Simulation summary

According to r²SCAN, monoclinic KCuMnS$_{3}$ (P2$_{1}$/m) has a copper 3d density of states at the Fermi energy per eV per copper atom of 0.22, a manganese 3d density of states at the Fermi energy per eV per manganese atom of 0.41 and a sulfur 3p density of states at the Fermi energy per eV per sulfur atom of 0.32.
According to r²SCAN, rhombohedral Mn$_{4}$GeSe$_{8}$ (R-3m) has a Ge atomic magnetic moment μ(Ge) of 0.04 Bohr magnetons.
At the r²SCAN level, monoclinic NiGe$_{14}$Si$_{17}$ (Pm) shows a number of 3p electrons per silicon atom in filled states of 2.7 and a barycentre of the filled part of the Si 3p band referenced to the Fermi energy of -3.95 eV.
According to r²SCAN+U, tetragonal NbVO$_{4}$ (I4$_{1}$/a) has a V atomic magnetic moment μ(V) of 1.57 Bohr magnetons.
According to r²SCAN+rVV10, trigonal KAu$_{3}$S$_{2}$ (P-3m1) has a magnitude of the S quadrupole coupling constant of 3.45 MHz and a highest-frequency S NQR line of 1.73 MHz.
According to r²SCAN, tetragonal SrLaPd$_{5}$Ge$_{2}$ (P4/mmm) has a spectral extent of optical hyperbolicity of 0.00 eV and an average interband ε₂ between 800 and 2500 nm of 21.
According to r²SCAN, Li4Al3Ge3O12Cl (P-43n) has a cell volume per atom of 13.8 Å³ per atom.
According to r²SCAN, tetragonal Pd$_{4}$Ag$_{3}$Sn (I4/mmm) has an imaginary part of the interband dielectric function at 3 eV of 8.8 and an imaginary part of the interband dielectric function at 5 eV of 4.7.
According to r²SCAN, BaZn6Al2 (P4/mmm) has a bulk resistivity times mean free path along the axis where the product is largest of 31.2 ×10⁻¹⁶ Ω m².
According to r²SCAN, orthorhombic SrGa$_{2}$Al$_{4}$ (Cmmm) (remark: metallic, and in good metals electrons carry most of the heat) has a Pugh's ductility index (B/G) of 2.44, a longitudinal sound velocity of 4.84 km/s, a transverse speed of sound of 2.49 km/s, a mean sound speed of 2.79 km/s, a Debye temperature θ$_{D}$ of 307 K and a lower limit of lattice thermal conductivity of 0.75 W/(m K).
According to r²SCAN, cubic Laves phase PuPt$_{2}$ has a Re ε$_{r}$ at 633 nm wavelength of 0.40 and an imaginary part of the relative permittivity at 633 nm of 24.
According to r²SCAN, hexagonal Gd$_{3}$MgAlS$_{7}$ (P6$_{3}$) has a rate of change of the band gap with pressure of 19.0 meV/GPa, a calculated slope of E$_{g}$ versus the natural logarithm of volume of -1.18 eV, a calculated slope of the minimum direct gap vs. ln(V/V$_{0}$) of -1.91 eV, a volume scaling exponent of the magnetic moment of 0.01 and a bulk modulus −V(∂P/∂V) of 62.0 GPa.
At the r²SCAN level, tetragonal Pd$_{12}$InSn$_{3}$ (P4/mmm) shows a N(E$_{F}$) including spin-orbit coupling of 0.50 per eV per atom.
According to r²SCAN, Ba2Sr2Pt3 (C2/m) has a wavelength of the dip in reflectivity of 610 nm and a reflectance at the dip of 32 %.
According to r²SCAN, orthorhombic Y$_{2}$Co$_{3}$ (Cmce) has a DOS(E$_{F}$) of 0.68 per eV per atom.
At the r²SCAN level, monoclinic Hf$_{2}$ZnSi (P2$_{1}$/m) shows an imaginary part of the interband dielectric function at 0.5 eV of 35, an imaginary part of the interband dielectric function at 0.75 eV of 26, an imaginary part of the interband dielectric function at 1 eV of 22, an imaginary part of the interband dielectric function at 1.25 eV of 20, an imaginary part of the interband dielectric function at 1.5 eV of 15 and an imaginary part of the interband dielectric function at 2 eV of 16.